Simulation summary

r2SCAN+rVV10 gives the reaction SiHCl3(g) → SiCl3* + H* (dissociative adsorption) at neighbouring atoms of two dimers in one row (bare Si and bare Si) on otherwise H-terminated Si(001)-(2×1) (cell cross-section 2.36 nm² parallel to the surface) (remark: this method missed its lab check on barriers) an activation barrier relative to the adsorbed state of 0.13 eV, a transition-state energy relative to the separated reactants of -0.23 eV, a barrier for the reverse reaction of 2.42 eV and an E_a,overall (largest energy increase from any state to a later one) of 0.13 eV.
ωB97M-V//r2SCAN+rVV10 with a CCSD(T) cluster correction predicts that the etch step (*O)SiF3 + CF2(g) → SiF3-CF2-*O (CF2 inserting into the Si-O back bond; once the site has reacted with 2 HF) on amorphous SiO2 with 4.1 OH per nm² (at a site where one Si atom starts bonded to F at 1.56, F at 1.57, F at 1.57, O at 1.60 Å, 1.45 nm² cell) (remark: r2SCAN+rVV10 missed its lab check on barriers; one patch of a glass that a learned potential made; one site of one small amorphous model; the surface is metastable, as it has a lower form) has an activation barrier relative to the adsorbed state of 0.98 eV, a transition-state energy relative to the separated reactants of 0.60 eV and a reverse activation barrier, E_a,rev of 1.16 eV.